| crystal | case | theory | remark | mean electron affinity χ of the two faces, referenced to the bulk conduction band minimum [eV] |
|---|---|---|---|---|
| unsupported (001) nanosheet comprising 2 cationic layers of t-ZrO2 (P42/nmc) | indexed on a 3.6 × 3.6 × 5.2 Å cell, bare | r2SCAN+rVV10 | not checked against measurements; the k-mesh can miss a band edge | 2.88 |